First-principles data

Crystal, Symmetry, Case, Method, Result
ordered In0.5Ga0.5As0.5Sb0.5, No. 25, biaxial ε∥ = -1.5% on (001) ≡ {001}_tet, r2SCAN meta-GGA, theoretical E_gap (HOMO-LUMO) 0.075 eV
ordered GaAs0.8Sb0.2, No. 44, "(010) surface plane, 10.2 Å thick film", HSE06@PBE, theoretical band gap 0.86 eV